We ran r2SCAN+rVV10 on Ba3AuO4 [Cmmm] and found that its net magnetization is 0.00 μB/atom.
When Co5Ge [Cmme] is calculated with r2SCAN, the net magnetization is 1.46 μB/atom.